First-principles data

Calculations on one He atom on free-standing monolayer 1H-MoS2 with a vacancy of one Mo and all its six S neighbours with transition-state theory on HSE06-D3(BJ) on r2SCAN+rVV10 geometries (remark: not checked against measurements; the empty opening is metastable; rough, by a factor of ten or more; no tunnelling) yield a common logarithm of the passage rate in s⁻¹ through one opening from gas at 1 bar and 25 °C of 3.3 and a common logarithm of the passage rate in s⁻¹ through one opening from gas at 1 bar and 400 °C of 5.7.